Simulation summary

compound; case; method; remark; log10 reaction rate (s⁻¹ per free site, from gas, 1 Torr, 25 °C); log10 reaction rate (s⁻¹ per free site, from gas, 1 Torr, 250 °C); log10 reaction rate (s⁻¹ per free site, from gas, 1 Torr, 600 °C); log10 of the elementary-step rate constant in s⁻¹ from the adsorbed state at T = 25 °C; log10 of the elementary-step rate constant in s⁻¹ from the adsorbed state at T = 250 °C; log10 of the elementary-step rate constant in s⁻¹ from the adsorbed state at T = 600 °C
α-cristobalite SiO2(101) with 4.9 NH2 per nm²; "etch step (*O)2SiF2 + HF(g) → (*O)SiF3 + *OH (HF breaking the Si-O back bond; once the site has reacted with 1 HF), 1.63 nm² cell"; transition-state theory on HSE06-D3(BJ)//r2SCAN+rVV10; "r2SCAN+rVV10 missed its lab check on barriers; the surface is metastable, as it has a lower form"; -12.5; -6.4; -3.1; -11.1; -1.1; 4.2